DFT results

TaWMoP3 (tantalum tungsten molybdenum phosphide) in Amm2, #38, (010) surface plane, film thickness 4.9 Å
functional: PBEsol
mean distance to the nearest neighbour: 2.442 Å
distance between the film's outermost nuclei: 3.683 Å
shortest distance between two atoms: 2.391 Å

γ-In2S3 in P-3m1, sheet, 1 layer
functional: PBE+D3(BJ)
mean distance to the nearest neighbour: 2.583 Å
height between the outermost atoms: 6.047 Å
lattice constant a: 3.801 Å

SnCuO2 (tin copper oxide) in P4mm, #99, free-standing 2D crystal, 3-layer
functional: PBE+D3(BJ)
mean distance to the nearest neighbour: 2.025 Å
height between the outermost atoms: 10.21 Å
mean spacing of the layers: 4.328 Å

2H-tungsten disulphide, free-standing 2D crystal, 2-layer
functional: rev-vdW-DF2
mean distance to the nearest neighbour: 2.417 Å
height between the outermost atoms: 9.384 Å
mean spacing of the layers: 6.228 Å